{"formula": "wurtzite AlN", "sg": "P63mc", "case": "Cd on Al's site, charge 0, spin 1/2, about C3v symmetry, nucleus: N with 4 Al at 1.89 Å, 2.87 Å from the atom with the most spin, mean of 3 alike", "xc": "r2SCAN on HSE06 geometries", "C_Q(¹⁴N) [MHz]": 0.16, "integrated spin magnetization in the atom's Voronoi volume [electrons]": 0.046}
{"formula": "beta-Si3N4", "sg": "P63/m", "case": "Nb on Si's site, charge -1, spin 1, about Cs symmetry, nucleus: N with 2 Si at 1.69 Å and 1 Nb at 2.13 Å, 2.13 Å from the atom with the most spin", "xc": "r2SCAN on HSE06 geometries", "C_Q(¹⁴N) [MHz]": -1.45, "integrated spin magnetization in the atom's Voronoi volume [electrons]": 0.067}
{"formula": "α-gallium nitride", "case": "F(N)–Li(Ga) complex, charge +1, spin 1/2, about Cs symmetry, nucleus: N with 3 Ga at 1.94 to 1.95 Å and 1 Li at 2.37 Å, with the most spin", "xc": "r2SCAN on HSE06 geometries", "C_Q(¹⁴N) [MHz]": 3.48, "integrated spin magnetization in the atom's Voronoi volume [electrons]": 0.672}
{"formula": "zinc-blende boron nitride", "case": "N(B), charge +1, spin 1/2, about C3v symmetry, nucleus: N with 3 B at 1.51 Å, with the most spin", "xc": "r2SCAN on HSE06 geometries", "C_Q(¹⁴N) [MHz]": 1.13, "integrated spin magnetization in the atom's Voronoi volume [electrons]": 0.547}
{"formula": "monoclinic zirconia", "case": "N(O)–Ta(Zr) complex, charge +1, spin 1/2, on the O site with 3 Zr at a mean 2.09 Å, about C1 symmetry, nucleus: N with 1 Ta at 2.03 Å and 2 Zr at 2.18 to 2.25 Å, part of the defect and with the most spin", "xc": "r2SCAN on HSE06 geometries", "remark": "this charge is never the stable one", "C_Q(¹⁴N) [MHz]": 6.04, "integrated spin magnetization in the atom's Voronoi volume [electrons]": 0.817}
{"formula": "magnesium oxide", "sg": "Fm3̄m", "case": "Ga(Mg)–N(O) complex, charge -1, spin 1/2, about C4v symmetry, nucleus: N with 1 Ga at 1.90 Å and 5 Mg at 2.08 to 2.10 Å, part of the defect, 1.9 Å from the atom with the most spin", "xc": "r2SCAN on HSE06 geometries", "remark": "this charge is never the stable one", "C_Q(¹⁴N) [MHz]": 1.53, "integrated spin magnetization in the atom's Voronoi volume [electrons]": 0.067}
{"formula": "Si2N2O", "sg": "Cmc21", "case": "Al on Si's site next to N on O's site, charge 0, spin 1, about C1 symmetry, nucleus: N with 2 Si at 1.69 Å and 1 Al at 1.79 Å, 2.89 Å from the atom with the most spin, mean of 2 alike", "xc": "r2SCAN on HSE06 geometries", "remark": "the sign means little, as η is near 1", "C_Q(¹⁴N) [MHz]": -1.12}
{"formula": "rutile germanium dioxide", "sg": "P4₂/mnm", "case": "Al(Ge)–N(O) complex, charge +1, spin 1/2, about C1 symmetry, nucleus: N with 1 O at 1.42 Å, 1 Al at 1.89 Å and 1 Ge at 1.94 Å, part of the defect and with the most spin", "xc": "r2SCAN on HSE06 geometries", "remark": "this charge is never the stable one", "C_Q(¹⁴N) [MHz]": -6.48, "integrated spin magnetization in the atom's Voronoi volume [electrons]": 0.769}
{"formula": "3C-silicon carbide", "sg": "F4̄3m", "case": "N(C)–V(Si) complex, 3C polytype, charge -1, spin 1, about C3v symmetry, nucleus: N with 3 Si at 1.77 Å, part of the defect, 3.43 Å from the atom with the most spin", "xc": "r2SCAN on HSE06 geometries", "C_Q(¹⁴N) [MHz]": -2.81, "integrated spin magnetization in the atom's Voronoi volume [electrons]": 0.003}
{"formula": "HfO2", "sg": "Pca21", "case": "N on O's site next to N on O's site, charge +1, spin 1/2, on the O site with 3 Hf at a mean 2.10 Å and the O site with 3 Hf at a mean 2.10 Å, about C1 symmetry, nucleus: N with 1 N at 1.37 Å and 4 Hf at 2.17 to 2.90 Å, part of the defect, 1.37 Å from the atom with the most spin", "xc": "DD-PBE0 on HSE06 geometries", "remark": "the electron may be partly the host's own; the sign means little, as η is near 1", "C_Q(¹⁴N) [MHz]": -3.52}